With DFT (PBEsol), we obtain for Co2Ni3Si10 [Immm] a maximum distance from Ni to its first-shell neighbors of 2.359 Å.
With DFT-LDA, we obtain for intermetallic TiMoCo4 [F-43m] a net magnetization of 0.00 μ_B/atom.
Calculations on titanium zirconium nitride (Ti4ZrN5) [R-3m] (at 6 GPa) with DFT (PBEsol) yield a volume per atom of 9.6 Å3/atom.
With DFT (PBE), we obtain for titanium aluminum boride (TiAlB4) [Pmmm] a computed energy band gap of 0.00 eV.
With DFT-LDA, we obtain for InGaNSb [Pmm2] (remark: doubtful: it includes the strain energy of another functional's geometry) an E_f of 0.04 eV/atom.
Calculations on Na2LiAlH6 [Fm-3m] (+2% uniaxial strain along [110], other dimensions held) with DFT (PBEsol) (remark: doubtful) yield a directional harmonic mean hole mass ⟨1/mh*⟩⁻¹ of 0.602 m₀.
With PET-OMat-S (machine-learned potential), we obtain for intermetallic Nb3MoCo12 [P4/mmm] an E_f of -0.12 eV/atom.
With DFT (PBE), we obtain for a sheet of CuO a mean distance to the closest neighbouring atom of 1.951 Å, a distance between the outermost atomic planes of 0.520 Å, a lattice parameter a of 3.867 Å and an average distance from the Cu site to its 4 nearest neighbors of 1.951 Å.